Computed values

transition state of the gas-phase ligand exchange Ir(acac)(CO)2 + AlCl3 → IrCl(CO)2 + Al(acac)Cl2, singlet path, step 2 of 2; acac: acetylacetonate by ωB97X-D3(BJ) -> distance between the Ir and O atoms whose bond is broken in the reaction 2.17 Å, Mayer bond order of the reaction's scissile Ir–O bond 0.18, distance between the Al and Cl atoms whose bond is broken in the reaction 3.43 Å, Mayer bond order of the reaction's scissile Al–Cl bond 0.08, Ir–Cl separation for the bond created by the reaction 2.31 Å, Mayer bond order (MBO) of the Ir–Cl bond created during the reaction 0.75